First-principles data

At the HSE06 on r²SCAN geometries level, an In atom (bonded to 4 O and 1 H; to 6 O without the defect; 2.00 Å from the defect) at interstitial H (charge -1; as H on metal; nearest metals In at 1.8 Å, In at 2.0 Å, Ga at 2.4 Å, Ga at 3.3 Å and Ga at 3.6 Å) in amorphous InGaO_x (In/Ga = 2/1) (remark: such values missed their lab check, which had only other elements; a learned potential made the glass; usually not the lowest form at this charge) shows a C_Q(¹¹⁵In) of -327 MHz.
According to LAK on r²SCAN geometries, an In atom (bonded to 4 O at 2.00 to 2.14 Å) in amorphous InZnO_x (In/Zn = 2/1) (undefected host, quenched structure no. 7) (remark: such values missed their lab check, which had only other elements; a learned potential made the glass) has a C_Q(¹¹⁵In) of -350 MHz.
According to r²SCAN, an In atom (bonded to 6 O; to 5 O without the defect; 2.52 Å from the defect) at interstitial H (charge +1; as a hydroxyl; nearest metals Ga at 2.5 Å, In at 2.5 Å, Ga at 2.7 Å, In at 2.7 Å and Ga at 3.0 Å) in amorphous InGaO_x (In/Ga = 3/1) (remark: such values missed their lab check, which had only other elements; a learned potential made the glass; includes a lasting rearrangement of the glass) has a C_Q(¹¹⁵In) of 305 MHz and an electric field gradient asymmetry parameter of 0.18.
According to r²SCAN with semicore states, an In atom (bonded to 6 O at 2.04 to 2.39 Å) in amorphous InZnO_x (In/Zn = 5/1) (undefected host, quenched structure no. 5) (remark: such values missed their lab check, which had only other elements; a learned potential made the glass) has a C_Q(¹¹⁵In) of -350 MHz.
According to LAK on r²SCAN geometries, an In atom (bonded to 5 O; 3.66 Å from the defect) at an O vacancy holding one H (charge +1; as H on metal; the missing O was bonded to 2 In and 2 Ga; nearest metals Ga at 1.9 Å, Ga at 2.4 Å, In at 2.4 Å, In at 2.8 Å and In at 3.4 Å) in amorphous In-Ga-Zn-O (In:Ga:Zn = 2:3:1) (remark: such values missed their lab check, which had only other elements; a learned potential made the glass) has a C_Q(¹¹⁵In) of 192 MHz.
According to HSE06 on r²SCAN geometries, an In atom (bonded to 4 O; 2.76 Å from the defect) at interstitial H (charge -1; as H on metal; nearest metals In at 1.8 Å, Zn at 2.4 Å, Zn at 2.5 Å, In at 2.8 Å and Zn at 3.0 Å) in amorphous In-Ga-Zn-O (In:Ga:Zn = 2:1:3) (remark: such values missed their lab check, which had only other elements; a learned potential made the glass; usually not the lowest form at this charge) has a C_Q(¹¹⁵In) of 296 MHz.
According to r²SCAN, an In atom (bonded to 5 O; to 6 O without the defect; 2.56 Å from the defect) at an O vacancy (charge 0; the missing O was bonded to 3 In and 1 Ga; nearest metals Ga at 1.6 Å, In at 2.0 Å, In at 2.6 Å, In at 2.6 Å and In at 3.6 Å) in amorphous In-Ga-Zn-O (In:Ga:Zn = 3:2:1) (remark: such values missed their lab check, which had only other elements; a learned potential made the glass) has a C_Q(¹¹⁵In) of 208 MHz and an electric field gradient asymmetry parameter of 0.75.
According to r²SCAN, an In atom (bonded to 5 O; 3.82 Å from the defect) at an O vacancy (charge 0; the missing O was bonded to 2 In, 1 Ga and 1 Zn; nearest metals Ga at 1.4 Å, In at 2.0 Å, In at 2.2 Å, Zn at 2.6 Å and Ga at 3.2 Å) in amorphous In-Ga-Zn oxide (In:Ga:Zn = 3:1:1) (remark: such values missed their lab check, which had only other elements; a learned potential made the glass; it may ionize in a larger cell; the sign means little, as η is near 1) has a C_Q(¹¹⁵In) of 296 MHz and an electric field gradient asymmetry parameter of 0.92.
At the r²SCAN with semicore states level, an In atom (bonded to 5 O at 2.07 to 2.24 Å) in amorphous In-Ga-Zn-O (In:Ga:Zn = 2:1:2) (undefected host, quenched structure no. 6) (remark: such values missed their lab check, which had only other elements; a learned potential made the glass) shows a C_Q(¹¹⁵In) of 278 MHz.
According to LAK on r²SCAN geometries, an In atom (bonded to 5 O at 2.08 to 2.36 Å) in amorphous In2O3 (defect-free, quenched sample 7) (remark: such values missed their lab check, which had only other elements; a learned potential made the glass) has a C_Q(¹¹⁵In) of 232 MHz.
At the LAK on r²SCAN geometries level, an In atom (bonded to 6 O at 2.10 to 2.21 Å) in amorphous In-Ga-Zn-O (In:Ga:Zn = 4:1:1) (undefected host, quenched structure no. 7) (remark: such values missed their lab check, which had only other elements; a learned potential made the glass) shows a C_Q(¹¹⁵In) of -101 MHz.
At the LAK on r²SCAN geometries level, an In atom (with a share of the trapped electrons; neighbours O at 2.14, 2.20, 2.23 and 2.23 Å; nearest metal Zn at 2.58 Å; 1.97 Å from the defect) at an O vacancy with one H 3.0 Å away (charge -1; as H on metal; the missing O was bonded to 1 In, 1 Ga and 1 Zn; the metals nearest to the vacant site are Zn at 1.6 Å, In at 2.0 Å, Ga at 2.5 Å, Zn at 3.1 Å and Zn at 3.5 Å) in amorphous InGaZnO4 (cooled at 270 K/ps) (remark: such values missed their lab check, which had only other elements; a learned potential made the glass; it may ionize in a larger cell; metals trap two of the electrons, and in HSE06 such forms are almost never as stable as charge +1; includes a lasting rearrangement of the glass) shows a C_Q(¹¹⁵In) of 363 MHz and an electric field gradient asymmetry parameter of 0.64.